DFT results

crystal & space group & functional & result \\
\hline
BiZnVO$_5$ & P2$_1$/c, #14 & r2SCAN & mean electron mass 5.40 m_e \\
W2Co3Pt4 & C2/m & r2SCAN & states at Fermi level with spin-orbit coupling 0.56 per eV per atom; cohesive energy with spin-orbit coupling 5.65 eV/atom \\
gamma-brass Pt$_2$Zn$_{11}$ & - & r2SCAN & states at the Fermi level per eV per atom of its element (Pt 5d) 0.048; states at the Fermi level per eV per atom of its element (Zn 3d) 0.003 \\
Ca$_2$NiPt$_4$Ga$_3$ & P$\bar{4}$m2, #115 & r2SCAN & elastic constant (C11) 153 GPa; elastic constant (C12) 93.4 GPa; elastic constant (C13) 111 GPa; elastic constant (C33) 187 GPa; elastic constant (C44) 34.1 GPa; elastic constant (C66) 51.5 GPa \\